Simulation summary

We ran PBE on PtNi5 [No. 47] and found that its electronic DOS in a window of about ±0.2 eV centered on the Fermi energy is 1.637 states/eV per atom, its spin polarization near the Fermi level is -75.34 % and its largest atomic spin magnetic moment is 0.689 Bohr magnetons.

When InGaSbBr [No. 156] is calculated with LDA, the electronic DOS in a window of about ±0.2 eV centered on the Fermi energy is 0.258 states/eV per atom.